Calculated properties

CaIr4Zn8 in #139 was studied in PET-OMat-S (machine-learned potential), where its elastic constant C44 equals 60.15 GPa and its Poisson's ratio (Hill average) equals 0.301.
Within MACE-MPA-0 (machine-learned potential), SmNi4Sn2 in #140 is found to have an elastic constant C44 of 49.12 GPa, a Poisson's ratio (Hill average) of 0.382, a longitudinal speed of sound in a polycrystal of 4.189 km/s, a transverse speed of sound in a polycrystal of 1.829 km/s and an elastic Debye temperature of 240.6 K.
Within MACE-MPA-0 (machine-learned potential), SrCoSeO6 in #149 is found to have an elastic constant C44 of 31.88 GPa, a Poisson's ratio (Hill average) of 0.313, a longitudinal speed of sound in a polycrystal of 5.689 km/s, a transverse speed of sound in a polycrystal of 2.970 km/s and an elastic Debye temperature of 423.8 K.
RbLi2SbBr6 in #148 was studied in MACE-MPA-0 (machine-learned potential), where its elastic constant C44 equals 5.23 GPa, its Poisson's ratio (Hill average) equals 0.293, its longitudinal speed of sound in a polycrystal equals 2.739 km/s, its transverse speed of sound in a polycrystal equals 1.482 km/s and its elastic Debye temperature equals 148.8 K.
Within MACE-MPA-0 (machine-learned potential), RuCoNiAl in #119 is found to have an elastic constant C44 of 92.37 GPa, a Poisson's ratio (Hill average) of 0.361, a longitudinal speed of sound in a polycrystal of 5.680 km/s, a transverse speed of sound in a polycrystal of 2.646 km/s and an elastic Debye temperature of 384.0 K.
FrK2Ag3Bi2 in #166 was studied in hybrid DFT (HSE06), where its elastic constant C44 equals 12.78 GPa, its Poisson's ratio (Hill average) equals 0.257, its longitudinal speed of sound in a polycrystal equals 2.197 km/s, its transverse speed of sound in a polycrystal equals 1.256 km/s and its elastic Debye temperature equals 126.2 K.
Sc4As3Te in #194 was studied in PET-OMat-S (machine-learned potential), where its elastic constant C44 equals 60.16 GPa and its Poisson's ratio (Hill average) equals 0.243.
BeZnGe2As4 in #82 was studied in PET-MAD-S 1.6+D3(BJ) (machine-learned potential), where its elastic constant C44 equals 58.58 GPa, its Poisson's ratio (Hill average) equals 0.233, its longitudinal speed of sound in a polycrystal equals 5.035 km/s, its transverse speed of sound in a polycrystal equals 2.971 km/s and its elastic Debye temperature equals 356.0 K.
Fr2KCl3 in #164 was studied in PET-MAD-S 1.6 (machine-learned potential), where its elastic constant C44 equals 8.30 GPa, its highest zone-centre vibration of the computed cell equals 162.7 cm⁻¹, its Poisson's ratio (Hill average) equals 0.317, its longitudinal speed of sound in a polycrystal equals 2.336 km/s, its transverse speed of sound in a polycrystal equals 1.210 km/s and its elastic Debye temperature equals 118.1 K.
KNa2Au3As2 in #166 was studied in SG4, where its elastic constant C44 equals 17.92 GPa, its Poisson's ratio (Hill average) equals 0.297, its longitudinal speed of sound in a polycrystal equals 2.764 km/s, its transverse speed of sound in a polycrystal equals 1.484 km/s and its elastic Debye temperature equals 172.5 K.
Tl2MnSiSe4 in #121 was studied in DFT (PBEsol) (remark: not the ground state), where its elastic constant C44 equals 11.54 GPa, its largest spin moment on one atom equals 4.231 μB, its Poisson's ratio (Hill average) equals 0.317, its longitudinal speed of sound in a polycrystal equals 2.738 km/s, its transverse speed of sound in a polycrystal equals 1.419 km/s and its elastic Debye temperature equals 161.3 K.
SbH4I in P4/nmm was studied in PET-OMAD-S+D3(BJ) (machine-learned potential), where its elastic constant C44 equals 11.27 GPa, its highest zone-centre vibration of the computed cell equals 1780 cm⁻¹ and its Poisson's ratio (Hill average) equals 0.295.
La2SnGe2 in #127 was studied in PET-MAD-S 1.6 (machine-learned potential), where its elastic constant C44 equals 36.59 GPa, its Poisson's ratio (Hill average) equals 0.277, its longitudinal speed of sound in a polycrystal equals 3.712 km/s, its transverse speed of sound in a polycrystal equals 2.063 km/s and its elastic Debye temperature equals 229.9 K.
PtAuBi2 in #166 was studied in PET-OMAD-S (machine-learned potential) (remark: doubtful: it relaxed to a cell whose proportions differ from the given one's by over 8%), where its elastic constant C44 equals 30.82 GPa, its Poisson's ratio (Hill average) equals 0.419, its longitudinal speed of sound in a polycrystal equals 2.560 km/s, its transverse speed of sound in a polycrystal equals 0.956 km/s and its elastic Debye temperature equals 112.2 K.
Sc4Ag2InAl in #166 was studied in PET-OMat-S (machine-learned potential), where its elastic constant C44 equals 27.52 GPa, its Poisson's ratio (Hill average) equals 0.314, its longitudinal speed of sound in a polycrystal equals 4.685 km/s, its transverse speed of sound in a polycrystal equals 2.438 km/s and its elastic Debye temperature equals 294.6 K.
Within DFT (r2SCAN), Fe5Al3B2 in #127 (remark: doubtful) is found to have an elastic constant C44 of 127.9 GPa and a largest spin moment on one atom of 1.742 μB.
Ti5CuAl4 in #123 was studied in PET-OMat-S (machine-learned potential), where its elastic constant C44 equals 99.19 GPa, its Poisson's ratio (Hill average) equals 0.287, its longitudinal speed of sound in a polycrystal equals 6.544 km/s, its transverse speed of sound in a polycrystal equals 3.574 km/s and its elastic Debye temperature equals 472.5 K.
Within SevenNet-l3i5 (machine-learned potential), Y3Mg2Ga in #12 is found to have an elastic constant C44 of 14.83 GPa, a Poisson's ratio (Hill average) of 0.335, a longitudinal speed of sound in a polycrystal of 4.143 km/s, a transverse speed of sound in a polycrystal of 2.063 km/s and an elastic Debye temperature of 234.2 K.
Within PET-OMat-S (machine-learned potential), MgHfPt2Bi2 in #122 is found to have an elastic constant C44 of 41.99 GPa, a Poisson's ratio (Hill average) of 0.314, a longitudinal speed of sound in a polycrystal of 3.476 km/s, a transverse speed of sound in a polycrystal of 1.810 km/s and an elastic Debye temperature of 211.0 K.
CsCdTlCl6 in P312 was studied in MACE-MPA-0 (machine-learned potential), where its elastic constant C44 equals 3.30 GPa, its Poisson's ratio (Hill average) equals 0.279, its longitudinal speed of sound in a polycrystal equals 2.019 km/s, its transverse speed of sound in a polycrystal equals 1.118 km/s and its elastic Debye temperature equals 111.0 K.
Sc5Al3 in #123 was studied in PET-OMAD-S (machine-learned potential), where its elastic constant C44 equals 69.89 GPa, its Poisson's ratio (Hill average) equals 0.265, its longitudinal speed of sound in a polycrystal equals 5.928 km/s, its transverse speed of sound in a polycrystal equals 3.350 km/s and its elastic Debye temperature equals 407.2 K.
Pd3Cu in #194 was studied in EAM (force field), where its elastic constant C44 equals 35.15 GPa, its Poisson's ratio (Hill average) equals 0.375, its longitudinal speed of sound in a polycrystal equals 4.611 km/s, its transverse speed of sound in a polycrystal equals 2.063 km/s and its elastic Debye temperature equals 286.2 K.
BaAl2Ti2O8 in #147 was studied in SevenNet-l3i5 (machine-learned potential), where its elastic constant C44 equals 22.44 GPa, its Poisson's ratio (Hill average) equals 0.322, its longitudinal speed of sound in a polycrystal equals 5.718 km/s, its transverse speed of sound in a polycrystal equals 2.933 km/s and its elastic Debye temperature equals 381.0 K.
Within DFT (r2SCAN), Li4NpO5 in #87 is found to have an elastic constant C44 of 68.37 GPa, a largest spin moment on one atom of 0.961 μB, a Poisson's ratio (Hill average) of 0.232, a longitudinal speed of sound in a polycrystal of 5.382 km/s, a transverse speed of sound in a polycrystal of 3.181 km/s and an elastic Debye temperature of 490.7 K.